Computed values

DD-r²SCAN gives the (As_Si–P_C) defect complex in 4H-SiC (C on h and Si on k, m = 0 μB at charge +2, m = 1 μB at charge +1, q = +2 in a metastable configuration) (remark: the same atoms are lower as another defect; one charge is never the lowest (negative U); the pair isn't bound at some charges; such barriers missed their lab check, and real ones can be far lower) a classical capture barrier from the configuration-coordinate curves (hole capture at charge +1) of 1.55 eV.
DD-r²SCAN gives the (N_O–V_O) defect complex in monoclinic HfO2 (at O sites with 4 Hf neighbors (average 2.20 Å) and 4 Hf neighbors (average 2.20 Å), spin moment 1 μB in the 0 charge state and 0 μB in the -1 charge state, with the 0 charge state in a metastable structure) (remark: such barriers missed their lab check, and real ones can be far lower) a classical capture barrier from the configuration-coordinate curves (electron capture at charge 0) of 0.35 eV and a Marcus capture barrier (electron capture at charge 0) of 0.31 eV.